Calculated properties

According to r2SCAN+rVV10, a substrate-free ultrathin HfO2 film (polar orthorhombic Pmn21 parent phase, (011) orientation, 3 cation layers) (3.4 × 5.1 × 3.8 Å cell setting, bare surfaces identified by the as-cleaved polarization direction) (remark: not checked against measurements; the film left that phase as it relaxed, and what it became depends on the search) has a surface excess stress per side of the slab, parallel to the 6.81 Å cell axis (negative if compressive) of 5.65 N/m, a half the slab's total excess 2D stress perpendicular to the 6.81 Å lattice vector (tensile positive) of 0.67 N/m and a magnitude of the shear component of the excess stress per face along the 6.81 Å axis of 1.30 N/m.